Computed values

Crystal & Symmetry & Functional & Depth of the opposite-spin VBM below the overall VBM [eV] & Fully spin-polarised energy range at the bottom of the conduction band [eV] \\
\hline
PbIn2CrF8 & P-1 & r²SCAN+U & 0.87 & 0.25 \\
V6O7F5 & P1 & r²SCAN+U & 2.51 & 1.61 \\
CsCaTiF6 & C2/m & r²SCAN+U & 4.24 & 0.60 \\
Sr2MnPdO6 & R-3 & r²SCAN+U & 0.04 & 0.57 \\
Tl2ReF7 & C2/c & DFT (r2SCAN) & 1.98 & 0.58 \\
Ce3PuO4Cl4 & P4mm & r²SCAN+U & 2.84 & 1.00 \\
KAc2UO6 & Pnnm & r²SCAN+U & 1.30 & 0.03 \\
TlSrUBr6 & P-31c & r²SCAN+U & 1.85 & 0.35 \\
TlTiSnCl6 & C2/c & r²SCAN+U+rVV10 & 0.76 & 0.61 \\
SrCrF6 & C2/m & r²SCAN+U & 1.20 & 1.52 \\
BiMg2MnO6 & R3 & r²SCAN+U & 1.19 & 2.29 \\
C7H12ClCuN5O6 & P-1 & r²SCAN+rVV10 & 0.22 & 0.24 \\
Na3PaF7 & Cm & DFT (r2SCAN) & 5.34 & 0.13 \\
Ni5GeO4(BO3)2 & Pmc2_1 & r²SCAN+U & 0.70 & 0.04 \\
Bi2Cu(SeO3)4 & P2_1/c & r²SCAN+U & 0.23 & 1.78 \\
Na2PbPaCl8 & P2/m & r²SCAN+rVV10 & 1.38 & 0.30 \\
RbLi6NpO6 & R-3m & r²SCAN+U & 1.31 & 0.62 \\
Na2Ce(CO3)(PO4) & P2_1/m & r²SCAN+U & 1.91 & 0.72 \\
Li2YPuS4 & P2/m & DFT (r2SCAN) & 1.54 & 0.60 \\
La3FeO6 & Cmc21 & r²SCAN+U & 0.44 & 1.06 \\
NaTlOsF6 & P312 & DFT (r2SCAN) & 0.61 & 1.81 \\
KZn2NpCl8 & R-3 & r²SCAN+U & 0.97 & 0.81 \\
C16H24N2NiO10S2 & P-1 & r²SCAN+rVV10 & 0.00 & 0.00 \\
Ce3Si2S8Br & C2/c & DFT (r2SCAN) & 0.03 & 0.03 \\